MACE-MPA-0 (machine-learned potential) run on Ba3La6CoIr2 [P-31m] finished: E_form = -0.3 eV/atom
sX-LDA run on BaSrLaTaO₆ [Cm, monoclinic], uniaxial strain ∥ [001]: +3%, transverse dimensions constant finished: calculated lowest direct band-gap energy E_dir = 4.878 eV
PBEsol run on Au₂Ag₂Ga [P4/mbm, tetragonal], -1% strain applied along the [110] axis finished: spectral reflectance at 589 nm = 76.47 %, n(589 nm) = 1.103, extinction coefficient at 589 nm = 3.786, n(193 nm) = 1.221, extinction coefficient at 193 nm = 1.430
PBEsol run on FeCN₂ [P6₃/mmc, hexagonal] (remark: not the ground state) finished: D(E) averaged from about 0.2 eV below to about 0.2 eV above EF = 0.566 states/eV per atom, spin polarization around the Fermi energy = -45.58 %, maximum site-projected spin moment = 3.312 Bohr magnetons